First-principles data

* amorphous InZnO_x (In/Zn = 1/1), Zn atom (bonded to 4 O; 2.05 Å from the defect) at an O vacancy (charge +2; the missing O was bonded to 2 In and 2 Zn; nearest metals Zn at 2.1 Å, In at 2.3 Å, In at 2.5 Å, Zn at 3.0 Å and Zn at 3.1 Å): r2SCAN (remark: not checked against measurements; a learned potential made the glass; without the cell's charged background, about 0.2 eV higher per unit of positive charge; with the core hole its sign may differ) initial-state Zn 1s binding-energy shift (relative to its element's mean in the defect-free film) -0.16 eV, initial-state Zn 1s binding-energy shift (relative to the same atom without the defect) -0.06 eV
* amorphous InZnO_x (In/Zn = 1/5), Zn atom (bonded to 4 O; 2.59 Å from the defect) (the higher in shift of 2 such) at interstitial H (charge -1; as a hydroxyl; nearest metals Zn at 2.3 Å, Zn at 2.3 Å, In at 2.5 Å, Zn at 2.6 Å and Zn at 2.6 Å): r2SCAN (remark: not checked against measurements; a learned potential made the glass; it may ionize in a larger cell; metals trap two of the electrons, and in HSE06 such forms are almost never as stable as charge +1; includes a lasting rearrangement of the glass; without the cell's charged background, about 0.2 eV higher per unit of positive charge; with the core hole its sign may differ) initial-state Zn 1s binding-energy shift (relative to its element's mean in the defect-free film) -0.12 eV, initial-state Zn 1s binding-energy shift (relative to the same atom without the defect) 0.07 eV
* amorphous oxide with a metal composition of In:Ga:Zn = 1:1:2, Zn atom (bonded to 4 O; 2.48 Å from the defect) at interstitial H (charge -1; as a hydroxyl; nearest metals Zn at 2.5 Å, Zn at 2.6 Å, Ga at 2.9 Å, In at 3.4 Å and Ga at 3.5 Å): r2SCAN (remark: not checked against measurements; a learned potential made the glass; metals trap two of the electrons, and in HSE06 such forms are almost never as stable as charge +1; without the cell's charged background, about 0.2 eV higher per unit of positive charge; with the core hole its sign may differ) initial-state Zn 1s binding-energy shift (relative to its element's mean in the defect-free film) 0.69 eV, initial-state Zn 1s binding-energy shift (relative to the same atom without the defect) -0.18 eV
* amorphous Ga-Zn oxide (Ga:Zn = 1:5), Zn atom (bonded to 3 O and 1 H; to 4 O without the defect; 1.79 Å from the defect) at an O vacancy holding one H (charge +1; as H on metal; the missing O was bonded to 1 Ga and 2 Zn; nearest metals Ga at 1.9 Å, Zn at 2.0 Å, Zn at 2.6 Å, Zn at 2.8 Å and Zn at 2.9 Å): r2SCAN (remark: not checked against measurements; a learned potential made the glass; includes a lasting rearrangement of the glass; without the cell's charged background, about 0.2 eV higher per unit of positive charge; with the core hole its sign may differ) initial-state Zn 1s binding-energy shift (relative to its element's mean in the defect-free film) 0.39 eV, initial-state Zn 1s binding-energy shift (relative to the same atom without the defect) 0.93 eV
* amorphous oxide with a metal composition of In:Ga:Zn = 5:1:6, Zn atom (bonded to 4 O; 3.89 Å from the defect) at an O vacancy (charge 0; the missing O was bonded to 4 In; nearest metals In at 1.5 Å, In at 2.1 Å, In at 2.2 Å, In at 2.6 Å and Zn at 3.7 Å): r2SCAN (remark: not checked against measurements; a learned potential made the glass; with the core hole its sign may differ) initial-state Zn 1s binding-energy shift (relative to its element's mean in the defect-free film) 0.07 eV, initial-state Zn 1s binding-energy shift (relative to the same atom without the defect) 0.15 eV
* amorphous InZnO_x (In/Zn = 1/3), Zn atom (bonded to 4 O; 3.20 Å from the defect) at interstitial H (charge +1; as a hydroxyl; nearest metals Zn at 2.5 Å, In at 2.6 Å, Zn at 2.6 Å, Zn at 2.6 Å and Zn at 2.6 Å): r2SCAN (remark: not checked against measurements; a learned potential made the glass; without the cell's charged background, about 0.2 eV higher per unit of positive charge; with the core hole its sign may differ) initial-state Zn 1s binding-energy shift (relative to its element's mean in the defect-free film) 0.08 eV, initial-state Zn 1s binding-energy shift (relative to the same atom without the defect) 0.04 eV
* amorphous oxide with a metal composition of In:Ga:Zn = 3:1:2, Zn atom (neighbours O at 1.92, 1.95, 1.96 and 2.00 Å; nearest metal Zn at 2.80 Å), defect-free, quenched sample 4: r2SCAN (remark: not checked against measurements; a learned potential made the glass) initial-state Zn 1s binding-energy shift (relative to its element's mean in the defect-free film) -0.07 eV
* amorphous oxide with a metal composition of In:Ga:Zn = 1:3:6, Zn atom (bonded to 4 O; 3.49 Å from the defect) at an O vacancy holding two H (charge +2; as one H on metal and a hydroxyl; the missing O was bonded to 1 In, 1 Ga and 2 Zn; nearest metals Ga at 1.9 Å, Zn at 2.0 Å, Zn at 2.2 Å, In at 3.1 Å and Ga at 3.5 Å): r2SCAN (remark: not checked against measurements; a learned potential made the glass; without the cell's charged background, about 0.2 eV higher per unit of positive charge; with the core hole its sign may differ) initial-state Zn 1s binding-energy shift (relative to its element's mean in the defect-free film) 0.12 eV, initial-state Zn 1s binding-energy shift (relative to the same atom without the defect) 0.02 eV
* amorphous InGaZnO<sub>4</sub> cooled from the melt at 270 K/ps, Zn atom (bonded to 4 O; 3.69 Å from the defect) at an O vacancy (charge 0; the missing O was bonded to 2 In, 1 Ga and 1 Zn; nearest metals Ga at 1.5 Å, Zn at 2.2 Å, In at 2.3 Å, In at 2.8 Å and Ga at 3.3 Å): r2SCAN (remark: not checked against measurements; a learned potential made the glass; with the core hole its sign may differ) initial-state Zn 1s binding-energy shift (relative to its element's mean in the defect-free film) 0.10 eV, initial-state Zn 1s binding-energy shift (relative to the same atom without the defect) -0.20 eV
* amorphous oxide with a metal composition of In:Ga:Zn = 1:2:1, Zn atom (bonded to 4 O; 2.37 Å from the defect) at an O vacancy (charge +2; the missing O was bonded to 1 Ga and 3 Zn; nearest metals Zn at 2.2 Å, Zn at 2.4 Å, Ga at 2.7 Å, Zn at 2.9 Å and In at 3.5 Å): r2SCAN (remark: not checked against measurements; a learned potential made the glass; without the cell's charged background, about 0.2 eV higher per unit of positive charge; with the core hole its sign may differ) initial-state Zn 1s binding-energy shift (relative to its element's mean in the defect-free film) -0.28 eV, initial-state Zn 1s binding-energy shift (relative to the same atom without the defect) -0.06 eV
* amorphous oxide with a metal composition of In:Ga:Zn = 2:2:1, Zn atom (neighbours O at 1.99, 1.99, 2.07, 2.16 and 2.43 Å; nearest metal Ga at 2.75 Å), defect-free, quenched sample 6: r2SCAN (remark: not checked against measurements; a learned potential made the glass) initial-state Zn 1s binding-energy shift (relative to its element's mean in the defect-free film) 0.15 eV
* amorphous oxide with a metal composition of In:Ga:Zn = 1:1:4, Zn atom (bonded to 4 O; 3.64 Å from the defect) at interstitial H (charge +1; as a hydroxyl; nearest metals Ga at 2.5 Å, Zn at 2.5 Å, Zn at 2.5 Å, Zn at 2.6 Å and Zn at 2.9 Å): r2SCAN (remark: not checked against measurements; a learned potential made the glass; without the cell's charged background, about 0.2 eV higher per unit of positive charge; with the core hole its sign may differ) initial-state Zn 1s binding-energy shift (relative to its element's mean in the defect-free film) -0.22 eV, initial-state Zn 1s binding-energy shift (relative to the same atom without the defect) 0.12 eV
* amorphous In-Ga-Zn oxide (In:Ga:Zn = 2:1:2), Zn atom (bonded to 4 O; 3.63 Å from the defect) at an O vacancy (charge +2; the missing O was bonded to 2 In and 1 Zn; nearest metals In at 2.3 Å, In at 2.4 Å, Zn at 2.8 Å, In at 2.8 Å and In at 3.1 Å): r2SCAN (remark: not checked against measurements; a learned potential made the glass; without the cell's charged background, about 0.2 eV higher per unit of positive charge; with the core hole its sign may differ) initial-state Zn 1s binding-energy shift (relative to its element's mean in the defect-free film) 0.31 eV, initial-state Zn 1s binding-energy shift (relative to the same atom without the defect) -0.03 eV
* amorphous In-Ga-Zn oxide (In:Ga:Zn = 4:2:3), Zn atom (neighbours O at 1.95, 1.95, 1.98 and 1.99 Å; nearest metal Zn at 2.75 Å; 3.22 Å from the defect) at an O vacancy (charge +2; the missing O was bonded to 1 In, 2 Ga and 1 Zn; nearest metals In at 2.2 Å, Ga at 2.2 Å, Ga at 2.4 Å, Zn at 3.1 Å and Ga at 3.2 Å): r2SCAN (remark: not checked against measurements; a learned potential made the glass; the structure isn't a minimum in HSE06; without the cell's charged background, about 0.2 eV higher per unit of positive charge; with the core hole its sign may differ) initial-state Zn 1s binding-energy shift (relative to its element's mean in the defect-free film) -0.33 eV, initial-state Zn 1s binding-energy shift (relative to the same atom without the defect) -0.64 eV
* amorphous oxide with a metal composition of In:Ga:Zn = 1:3:2, Zn atom (bonded to 4 O; 3.06 Å from the defect) at an O vacancy holding one H (charge -1; as H on metal; the missing O was bonded to 1 In and 2 Ga; nearest metals Ga at 1.8 Å, Ga at 2.0 Å, Ga at 2.8 Å, In at 3.0 Å and Zn at 3.3 Å): r2SCAN (remark: not checked against measurements; a learned potential made the glass; metals trap two of the electrons, and in HSE06 such forms are almost never as stable as charge +1; includes a lasting rearrangement of the glass; without the cell's charged background, about 0.2 eV higher per unit of positive charge; with the core hole its sign may differ) initial-state Zn 1s binding-energy shift (relative to its element's mean in the defect-free film) 0.05 eV, initial-state Zn 1s binding-energy shift (relative to the same atom without the defect) -0.10 eV
* amorphous oxide with a metal composition of In:Ga:Zn = 10:1:1, Zn atom (neighbours O at 1.91, 1.96, 2.02 and 2.08 Å; nearest metal In at 3.06 Å; 2.66 Å from the defect) at interstitial H (charge +1; as a hydroxyl; nearest metals In at 2.5 Å, In at 2.7 Å, Zn at 2.7 Å, In at 2.9 Å and In at 3.1 Å): r2SCAN (remark: not checked against measurements; a learned potential made the glass; without the cell's charged background, about 0.2 eV higher per unit of positive charge; with the core hole its sign may differ) initial-state Zn 1s binding-energy shift (relative to its element's mean in the defect-free film) 0.45 eV, initial-state Zn 1s binding-energy shift (relative to the same atom without the defect) 0.72 eV